crystal	symmetry	system	theory	remark	result
Mg2SnSiO6	C2/m	-	GGA-PBEsol	-	⟨ε_∞⟩ 3.797; lattice thermal conductivity (κ_xx + κ_yy + κ_zz)/3 at room temperature 5.483 W m⁻¹ K⁻¹; direction-averaged lattice contribution to the thermal conductivity at room temperature with every element isotopically pure 5.514 W m⁻¹ K⁻¹; directionally averaged long-wavelength refractive index 1.948
Na3LiCl4 (sodium lithium chloride)	Imm2	-	GGA-PBEsol	-	⟨ε_∞⟩ 2.311; directionally averaged long-wavelength refractive index 1.520
AuGaSe2 (gold gallium selenide)	C2	constrained to the AuInSe2 lattice	GGA-PBEsol	doubtful	⟨ε_∞⟩ 14.93; directionally averaged long-wavelength refractive index 3.863
Ga2AsPSe6Te2	P1	-	GGA-PBEsol	doubtful	⟨ε_∞⟩ 13.45; directionally averaged long-wavelength refractive index 3.667
Rb2HOBr	P21/m	-	r2SCAN+D3(BJ)-ATM	-	⟨ε_∞⟩ 2.439; directionally averaged long-wavelength refractive index 1.562
PbCO2Cl	C2/m	under biaxial strain of +2% in the (010) plane, other dimensions fixed	SOGGA	-	⟨ε_∞⟩ 4.443; directionally averaged long-wavelength refractive index 2.108
AlSiO3	P-31m	-	r2SCAN+D3(BJ)-ATM	-	⟨ε_∞⟩ 3.036; directionally averaged long-wavelength refractive index 1.742; Δn (n_e − n_o) -0.035
monoclinic AlNbO4	C2/m	-	r2SCAN+D3(BJ)-ATM	-	⟨ε_∞⟩ 3.899; directionally averaged long-wavelength refractive index 1.975